According to rev-vdW-DF2, an ordered monolayer of the thiol C10H5F17S (R-SH → RS* + ½ H2, R = 1H,1H,2H,2H-perfluorodecyl) on unmodified TiN (100) surface (Γ = 3.74 molecules nm⁻², 2/cell) has a number of gauche bonds in the tails of 0 per cell, a mean number of bonds to the surface of 2 per molecule and a mean bond length from the molecule's S to the surface's Ti of 2.63 Å.